Sn4Cd4Te3Se5 [Cmm2] was studied in rev-vdW-DF2 (remark: doubtful: the gap is so narrow that the bands may be crossed or inverted), where its computed lowest direct bandgap equals 0.500 eV.